Mo4HfC5 (I4/m)
functional: DFT-r2SCAN
calculated density: 9.54 g/cm³
signed distance to the hull of all other phases (positive above): 228 meV atom⁻¹
E_coh: 6.82 eV/atom
density of states at the Fermi energy: 0.39 per eV per atom

BeAl2As2Te (P3m1)
functional: AFQMC on cohesion (against r2SCAN+rVV10)
auxiliary-field quantum Monte Carlo correction to the cohesive energy: -0.15 eV/atom